HgZnS₂ (I-42d, #122) (at 300 K) was studied in DFT-r2SCAN, where its lattice thermal conductivity (a) equals 1.2 W/(m K), its lattice thermal conductivity (b) equals 1.2 W/(m K) and its lattice thermal conductivity (c) equals 1.3 W/(m K). Within DFT-r2SCAN, Ba₂ZnTeO₆ (Fm-3m, #225) (at 300 K) is found to have a lattice thermal conductivity of 4.4 W/(m K), an isotopically pure lattice thermal conductivity of 4.5 W/(m K), a lattice thermal conductivity in 100 nm grains of 3.5 W/(m K), a lattice thermal diffusivity of 1.8 mm²/s, an isochoric heat capacity of 2.51 MJ/(m³ K) and a heat capacity weighted anharmonic linewidth percent of frequency of 2.2.